According to DFT (r2SCAN), molecular O2 at an interstitial site in a-InGaZnO4 with a reduced density of 4.75 g/cm³ (Fermi level at the bottom of the conduction band, with O2 gas as the reference state) (remark: a learned potential made the glass; not checked against measurements, and a related check on crystals missed; without dispersion) has a site-to-site spread (1σ) in formation energy next to voids for charge state 0 of 0.02 eV, a site-to-site spread (1σ) in formation energy next to voids for charge state -1 of 0.20 eV and a site-to-site spread (1σ) in formation energy next to voids for charge state -2 of 0.32 eV.